We ran DFT-r2SCAN on an O atom (bonded to 2 In and 1 Ga; 3.01 Å from the defect) at an O vacancy holding one H (charge +1; as H on metal; the missing O was bonded to 3 In and 1 Ga; nearest metals In at 2.2 Å, Ga at 2.3 Å, In at 2.3 Å, In at 2.7 Å and Ga at 3.6 Å) in InGaZnO4 in the amorphous phase (remark: not checked against measurements; a learned potential made the glass; without the cell's charged background, about 0.2 eV higher per unit of positive charge; with the core hole its sign may differ) and found that its initial-state ΔBE(O 1s) vs. the O mean in the defect-free film is -0.35 eV and its change in the atom's initial-state O 1s binding energy on introducing the defect is -0.01 eV.
When the reaction O-H* + Ru(EtCp)2 → O-Ru(EtCp)* + EtCpH (Ru(EtCp)2 = bis(ethylcyclopentadienyl)ruthenium) at a full inhibitor layer of octylphosphonic acid (bound by OctPO3H2 + OH* → PC8H18O3* + H2O; 0.7 per nm²) on methylated amorphous SiO2 (a model of SiOCH), with 2.8 Si-CH3 and 1.4 OH per nm² (1.45 nm² cell, gas at 10 Pa) is calculated with transition-state theory on ωB97M-V//r²SCAN+rVV10 (remark: not checked against measurements; one patch of a glass that a learned potential made; the slab may have a lower form; with estimated vibrations), the common logarithm of the net per-site reaction rate in s⁻¹ at 150 °C, competition from other reactions ignored is -23.0, the common logarithm of the net per-site reaction rate in s⁻¹ at 250 °C, competition from other reactions ignored is -18.1 and the common logarithm of the net per-site reaction rate in s⁻¹ at 350 °C, competition from other reactions ignored is -15.2.